{"formula": "trigonal SnSi5", "sg": "P3m1", "case": "-2.4% biaxial strain parallel to (0001)", "xc": "DFT (r2SCAN)", "lowest q = 0 optical phonon frequency ν_opt (minus sign if imaginary) [cm-1]": 71.07}
{"formula": "rhombohedral AlGaZnO4", "sg": "R3m", "xc": "hybrid DFT (HSE06)", "calculated energy band gap [eV]": 3.77}
{"formula": "tetragonal TaTe4", "sg": "P4/mcc", "case": "-3.6% biaxial strain parallel to (001)", "xc": "PET-MAD-S 1.6 (machine-learned potential)", "remark": "without LO-TO splitting", "ω_max(Γ) [cm-1]": 170}
{"formula": "Ag", "sg": "Fm-3m", "xc": "EAM (force field)", "isotropic shear modulus μ (Hill approximation) [GPa]": 29.83, "VRH Young's modulus [GPa]": 81.69, "elastic stiffness constant C11 [GPa]": 124.7, "elastic stiffness constant C12 [GPa]": 93.78, "elastic stiffness constant C44 [GPa]": 46.23, "VRH Poisson's ratio": 0.369, "experiment": "shear modulus 29 GPa (fcc), Young's modulus 83 GPa (bulk reference value), C11 120 GPa (fcc, single crystal, 298 K), C12 89.4 GPa (single crystal), C44 43.7 GPa (single crystal), Poisson's ratio 0.379 (298 K)"}
{"formula": "marcasite-type FeSe2", "sg": "Pnnm", "case": "-1.5% uniaxial strain along [001]", "xc": "hybrid DFT (HSE06)", "remark": "doubtful", "calculated lowest direct bandgap [eV]": 2.022}
{"formula": "rhombohedral NaNbN2", "sg": "R-3m", "xc": "MS2", "remark": "doubtful: it includes the strain energy of another functional's geometry", "heat of formation [eV atom⁻¹]": -0.85}
{"formula": "rhombohedral Bi2InGaO6", "sg": "R3", "xc": "MACE-MPA-0 (machine-learned potential)", "remark": "without LO-TO splitting", "ω_max(Γ) [cm-1]": 548}
{"formula": "tetragonal ordered Hf0.75Zr0.25O2", "sg": "P-42m", "case": "uniaxially strained by -1% along [001]", "xc": "rSCAN", "calculated lowest direct bandgap [eV]": 4.972}
{"formula": "tetragonal HfSnSe4", "sg": "I41/a", "xc": "DFT (PBEsol)", "cell volume per atom [Å3/atom]": 23.9}
{"formula": "monoclinic ordered Ge0.5Sn2.5N4", "sg": "Pm", "xc": "mBJ", "me* [mₑ]": 0.20}
{"formula": "HfO2", "sg": "Pca21", "case": "-0.8% uniaxial strain along [010]", "xc": "DFT (PBEsol)", "mh* (harmonic average over directions) [mₑ]": 2.018, "elastic strain energy [meV per atom]": 0.767, "σ (uniaxial, tension positive) [GPa]": -2.593}
{"formula": "tetragonal Hf2MnNi", "sg": "P4/mmm", "case": "lattice fixed to that of Hf2RuNi", "xc": "rSCAN", "D(E) averaged from about 0.2 eV below to about 0.2 eV above EF [states/eV per atom]": 0.605, "average electron speed at the Fermi level [10⁵ m/s]": 4.030}